Formula  Space group  System  Method  Remark  Surface energy [J/m²]
NaKTeBr6  P312  (11-20) facet, d_slab = 7.3 Å  HISS  doubtful: it includes the strain energy of another functional's geometry  0.14
beryllium mercury zinc sulfide BeHgZn2S4  R3m  (11-20) facet, d_slab = 7.5 Å  PBEsol  -  0.32
platinum bismuth selenide PtBi2Se  R-3m  (11-20) facet, d_slab = 5.9 Å  r2SCAN+SOC  doubtful: it includes the strain energy of another functional's geometry  0.52
Cu2SiS3  Cmc21  (110) facet, d_slab = 10.9 Å  r2SCAN+D4  -  0.60
hafnium sulfide Hf4S  P2/c  (001) facet, d_slab = 11.4 Å  r2SCAN  -  2.16
lanthanum chromium selenide LaCrSe3  Pnma  (010) facet, d_slab = 3.9 Å  r2SCAN  doubtful: it includes the strain energy of another functional's geometry  0.52
La2SbSe  R-3m  (11-20) facet, d_slab = 4.4 Å  TM  doubtful: it includes the strain energy of another functional's geometry  0.97
cesium ruthenium oxide Cs4RuO4  C2/m  (010) facet, d_slab = 13.2 Å  PBEsol  -  0.41
cesium zinc silicide Cs2ZnSi  Cmcm  (010) facet, d_slab = 7.8 Å  PBEsol  -  0.28
calcium yttrium selenide Ca4YSe5  I4/m  (110) facet, d_slab = 13.0 Å  r2SCAN  -  0.70
intermetallic V5GaAl2  I4/mmm  (100) facet, d_slab = 5.5 Å  r2SCAN  -  2.16
intermetallic SrMgAu  Pnma  (010) facet, d_slab = 4.5 Å  r2SCAN  -  0.62